| Compound | Space group | System | Functional | Remark | Defect formation energy [eV] |
|---|---|---|---|---|---|
| LiMnSb | P4/nmm | neutral Li on the Mn site, 24-atom supercell, referenced to the pure elements | r2SCAN | - | -0.13 |
| ScVF6 | Fm-3m | neutral Sc on the vanadium site, 32-atom supercell, referenced to the pure elements | r2SCAN+rVV10 | doubtful: the cells may be in different spin or electronic states, so their differences needn't come from the stated change | -4.26 |
| PtPdNi2 | P4/mmm | neutral Ni vacancy, 32-atom cell, from the pure elements | r2SCAN | doubtful: it includes the strain energy of another functional's geometry | 0.92 |
| Pt2Se3Te | - | neutral Pt vacancy (next to 5 Se and 1 Te) in a sheet, 24-atom cell, from the pure elements | SevenNet-l3i5 (machine-learned potential) | doubtful: it includes the strain energy of another functional's geometry | 2.22 |
| In3AlN2As2 | Pm | neutral As on the Al site (4-fold site), 32-atom supercell, referenced to the pure elements | HSE06 | doubtful: it includes the strain energy of another functional's geometry | 2.34 |
| TiNb2Cu | P4mm | neutral H interstitial defect, 32-atom supercell, referenced to the pure elements | OFR2 | doubtful: it includes the strain energy of another functional's geometry | -0.48 |
| In2Ga2PAs3 | Pm | neutral In monovacancy (site 3 of 4), 32-atom supercell, referenced to the pure elements | r2SCAN | doubtful | 3.67 |
| PtAgCuAl9 | P4mm | neutral Pt on the Cu site, 48-atom supercell, referenced to the pure elements | r2SCAN+SOC | doubtful: it includes the strain energy of another functional's geometry | -1.80 |